Computed values

## β-SiC, N interstitial defect, charge state q = 0, spin S = 1/2, defect density 1×10²⁰ cm⁻³
PBEsol (partly with r2SCAN force constants) + T-matrix and Boltzmann transport results
remark: the same calculation in r2SCAN missed its lab check; leaves out scattering by the defect's spin or reorientation; may not be converged in the phonon mesh; from a small supercell, whose images affect the defect strongly; rough, as its distortion may be an artifact of one k-point
lattice thermal conductivity at 300 K (with only the defect's force-constant change, as if it had no mass): 205 W/(m K)

## monoclinic HfO2, P substitutional on Hf, off-centre P configuration, q = +1, n_def = 1 × 10^20 cm^-3, phonon–electron scattering omitted, directional avg.
r2SCAN + T-matrix and Boltzmann transport results
remark: this method missed its lab check on dopants that give free carriers; the defect's scattering is probably a little low; the host's anharmonic force constants fit less well than usual
lattice thermal conductivity at 300 K (free paths limited by boundaries to 20 nm): 4.16 W/(m K)
lattice thermal conductivity at 300 K (free paths limited by boundaries to 100 nm): 5.77 W/(m K)
lattice thermal conductivity at 300 K (free paths limited by boundaries to 1000 nm): 7.72 W/(m K)

## wurtzite ZnO in No. 186, P substitutional on Zn, charge state +3, free-carrier scattering neglected, directionally averaged
PBEsol (partly with r2SCAN force constants) + T-matrix and Boltzmann transport results
remark: the same calculation in r2SCAN missed its lab check on dopants that give free carriers; the defect's scattering is probably a little low
lattice thermal conductivity at 300 K (1e17 defects/cm³): 46.3 W/(m K)
lattice thermal conductivity at 300 K (1e18 defects/cm³): 45.3 W/(m K)
lattice thermal conductivity at 300 K (1e19 defects/cm³): 38.9 W/(m K)
lattice thermal conductivity at 300 K (1e20 defects/cm³): 22.3 W/(m K)
lattice thermal conductivity at 300 K (1e21 defects/cm³): 8.65 W/(m K)

## zinc-blende AlAs in F-43m, Be on Al's site, charge -1, no free-carrier scattering
HSE06 (partly with r2SCAN force constants) + T-matrix and Boltzmann transport results
remark: the same calculation in r2SCAN missed its lab check on dopants that give free carriers; the defect's scattering is probably a little low
lattice thermal conductivity at 300 K (1e17 defects/cm³): 100 W/(m K)
lattice thermal conductivity at 300 K (1e18 defects/cm³): 99.7 W/(m K)
lattice thermal conductivity at 300 K (1e19 defects/cm³): 96.1 W/(m K)
lattice thermal conductivity at 300 K (1e20 defects/cm³): 75.6 W/(m K)
lattice thermal conductivity at 300 K (1e21 defects/cm³): 39.0 W/(m K)

## ZnInGaO4 in No. 160, P substitutional on O, orientationally averaged, ordered configuration, Ga3Zn1-coordinated O site, defect charge +1, P displaced off-site on relaxation, 1×10²⁰ defects per cm³, scattering by free carriers not included
PBEsol (partly with r2SCAN force constants) + T-matrix and Boltzmann transport results
remark: the same calculation in r2SCAN missed its lab check on dopants that give free carriers; the defect's scattering is probably a little low; the real, disordered material conducts heat much less well
lattice thermal conductivity at 300 K (free paths limited by boundaries to 20 nm): 4.39 W/(m K)
lattice thermal conductivity at 300 K (free paths limited by boundaries to 100 nm): 7.12 W/(m K)
lattice thermal conductivity at 300 K (free paths limited by boundaries to 1000 nm): 11.9 W/(m K)

## wurtzite AlN in P63mc, Pd on Al's site, neutral, 3 unpaired electrons, averaged over directions
PBEsol (partly with r2SCAN force constants) + T-matrix and Boltzmann transport results
remark: the same calculation in r2SCAN missed its lab check; leaves out scattering by the defect's spin or reorientation
lattice thermal conductivity at 300 K (1e17 defects/cm³): 310 W/(m K)
lattice thermal conductivity at 300 K (1e18 defects/cm³): 295 W/(m K)
lattice thermal conductivity at 300 K (1e19 defects/cm³): 241 W/(m K)
lattice thermal conductivity at 300 K (1e20 defects/cm³): 122 W/(m K)
lattice thermal conductivity at 300 K (1e21 defects/cm³): 34.7 W/(m K)

## periclase (MgO), Se substitutional on O, neutral, defect concentration 1 × 10²⁰ cm⁻³
PBEsol (partly with r2SCAN force constants) + T-matrix and Boltzmann transport results
remark: the same calculation in r2SCAN missed its lab check
lattice thermal conductivity at 300 K (free paths limited by boundaries to 20 nm): 15.0 W/(m K)
lattice thermal conductivity at 300 K (free paths limited by boundaries to 100 nm): 22.3 W/(m K)
lattice thermal conductivity at 300 K (free paths limited by boundaries to 1000 nm): 29.5 W/(m K)

## β-Si3N4 in P63/m, As on Si's site, charge -1, As relaxed off the site, like an interstitial beside a vacancy, no free-carrier scattering, 1e20 defects/cm³, averaged over directions
HSE06 (partly with r2SCAN force constants) + T-matrix and Boltzmann transport results
remark: the same calculation in r2SCAN missed its lab check on dopants that give free carriers; the defect's scattering is probably a little low; may not be converged in the phonon mesh; this method makes the pure crystal's conductivity far too high
lattice thermal conductivity at 300 K (free paths limited by boundaries to 20 nm): 16.8 W/(m K)
lattice thermal conductivity at 300 K (free paths limited by boundaries to 100 nm): 30.5 W/(m K)
lattice thermal conductivity at 300 K (free paths limited by boundaries to 1000 nm): 51.1 W/(m K)

## wurtzite GaN, Ni interstitial defect, q = +2, S = 2/2, without phonon–carrier scattering, orientational average
HSE06 (partly with r2SCAN force constants) + T-matrix and Boltzmann transport results
remark: the same calculation in r2SCAN missed its lab check on dopants that give free carriers; the defect's scattering is probably a little low; leaves out scattering by the defect's spin or reorientation
lattice thermal conductivity at 300 K (1e17 defects/cm³): 238 W/(m K)
lattice thermal conductivity at 300 K (1e18 defects/cm³): 234 W/(m K)
lattice thermal conductivity at 300 K (1e19 defects/cm³): 206 W/(m K)
lattice thermal conductivity at 300 K (1e20 defects/cm³): 123 W/(m K)
lattice thermal conductivity at 300 K (1e21 defects/cm³): 51.5 W/(m K)

## diamond cubic Si, N interstitial defect, charge state q = 0, spin S = 1/2, defect density 1×10²⁰ cm⁻³
HSE06 (partly with r2SCAN force constants) + T-matrix and Boltzmann transport results
remark: the same calculation in r2SCAN missed its lab check; leaves out scattering by the defect's spin or reorientation; from a small supercell, whose images affect the defect strongly
lattice thermal conductivity at 300 K (free paths limited by boundaries to 20 nm): 13.5 W/(m K)
lattice thermal conductivity at 300 K (free paths limited by boundaries to 100 nm): 26.5 W/(m K)
lattice thermal conductivity at 300 K (free paths limited by boundaries to 1000 nm): 47.4 W/(m K)

## cubic BN, Si substitutional on N, defect conc. 1E20/cm3, q = +2, 3 unpaired e⁻, excl. free-carrier scattering
r2SCAN + T-matrix and Boltzmann transport results
remark: this method missed its lab check on dopants that give free carriers; the defect's scattering is probably a little low; leaves out scattering by the defect's spin or reorientation
lattice thermal conductivity at 300 K (free paths limited by boundaries to 20 nm): 53.9 W/(m K)
lattice thermal conductivity at 300 K (free paths limited by boundaries to 100 nm): 128 W/(m K)
lattice thermal conductivity at 300 K (free paths limited by boundaries to 1000 nm): 243 W/(m K)

## monoclinic Ga2O3, Fe interstitial defect, charge +1, 3 unpaired electrons, no free-carrier scattering, 1e20 defects/cm³, axes b < c < a
r2SCAN + T-matrix and Boltzmann transport results
remark: this method missed its lab check on dopants that give free carriers; the defect's scattering is probably a little low; leaves out scattering by the defect's spin or reorientation; rough, as an atom is too loosely held to be harmonic
lattice thermal conductivity at 300 K (along a): 10.9 W/(m K)
lattice thermal conductivity at 300 K (along b): 17.2 W/(m K)
lattice thermal conductivity at 300 K (perpendicular to a and b): 14.1 W/(m K)

## cubic diamond (C), Li interstitial defect, net charge +1 per defect, number density 1 x 10^20/cm^3, scattering by free charge carriers excluded
PBEsol (partly with r2SCAN force constants) + T-matrix and Boltzmann transport results
remark: the same calculation in r2SCAN missed its lab check on dopants that give free carriers; from a small supercell, whose images affect the defect strongly
lattice thermal conductivity at 300 K (with only the defect's force-constant change, as if it had no mass): 1510 W/(m K)

## zinc-blende InP, Li substitutional on In, net charge -2 per defect, number density 1 x 10^20/cm^3, scattering by free charge carriers excluded
r2SCAN + T-matrix and Boltzmann transport results
remark: this method missed its lab check on dopants that give free carriers; the defect's scattering is probably a little low; the change in the bonds probably reaches beyond the atoms calculated
lattice thermal conductivity at 300 K (with only the defect's force-constant change): 24.9 W/(m K)

## zinc-blende GaP in F-43m, V on Ga's site, neutral, 2 unpaired electrons, 1e20 defects/cm³
HSE06 (partly with r2SCAN force constants) + T-matrix and Boltzmann transport results
remark: the same calculation in r2SCAN missed its lab check; leaves out scattering by the defect's spin or reorientation; from a small supercell, whose images affect the defect strongly
lattice thermal conductivity at 300 K (with only the defect's mass change): 103 W/(m K)
lattice thermal conductivity at 300 K (with only the defect's force-constant change): 73.2 W/(m K)

## α-Ge, Al interstitial defect, net charge +1 per defect, number density 1 x 10^20/cm^3, scattering by free charge carriers excluded
HSE06 (partly with r2SCAN force constants) + T-matrix and Boltzmann transport results
remark: the same calculation in r2SCAN missed its lab check on dopants that give free carriers; from a small supercell, whose images affect the defect strongly
lattice thermal conductivity at 300 K (with only the defect's force-constant change, as if it had no mass): 47.8 W/(m K)

## α-Al2O3, Si substitutional on O, Si shifted off its lattice site (interstitial-like, adjacent vacancy), net defect charge +4, no phonon scattering by carriers, direction-averaged
PBEsol (partly with r2SCAN force constants) + T-matrix and Boltzmann transport results
remark: the same calculation in r2SCAN missed its lab check on dopants that give free carriers; the defect's scattering is probably a little low
lattice thermal conductivity at 300 K (1e17 defects/cm³): 36.4 W/(m K)
lattice thermal conductivity at 300 K (1e18 defects/cm³): 36.2 W/(m K)
lattice thermal conductivity at 300 K (1e19 defects/cm³): 33.9 W/(m K)
lattice thermal conductivity at 300 K (1e20 defects/cm³): 23.3 W/(m K)
lattice thermal conductivity at 300 K (1e21 defects/cm³): 10.7 W/(m K)

## cubic BAs in F-43m, N on As's site, neutral, 1e20 defects/cm³
HSE06 (partly with r2SCAN force constants) + T-matrix and Boltzmann transport results
remark: the same calculation in r2SCAN missed its lab check
lattice thermal conductivity at 300 K (free paths limited by boundaries to 20 nm): 19.9 W/(m K)
lattice thermal conductivity at 300 K (free paths limited by boundaries to 100 nm): 58.0 W/(m K)
lattice thermal conductivity at 300 K (free paths limited by boundaries to 1000 nm): 139 W/(m K)